{"formula": "C_i near the Al2O3/4H-SiC(0001) interface", "case": "0.7 Å into the amorphous Al2O3 from interface 1, the Si face, (0001), of 4H-SiC against Al2O3, bonded to 1 C + 3 Si at charge +2, bonded to 4 Si at charge -2", "xc": "HSE06", "remark": "one site in one model; a metastable level; includes a wider rearrangement of the stack; the defect moves or rebonds away from this site; not converged with the cell's size; this method missed its lab check", "Et − Ev (-1/-2), a-Al2O3 [eV]": 2.59, "depth of the (-1/-2) defect level below the conduction band edge of amorphous Al2O3 [eV]": 2.85}
{"formula": "near-interfacial V_O defect containing 2 added H atoms, a-Al2O3 on a-SiO2", "case": "within non-crystalline SiO2, 0.5 Å from interface no. 1", "xc": "HISS", "remark": "one site in one model; a metastable level in HSE06; the passivant doesn't stay bonded at the defect; a nearby site is lower; a lower state of another sort isn't counted; the same calculation in HSE06 missed its lab check", "Et − Ev (+1/0), a-Al2O3 [eV]": 1.48}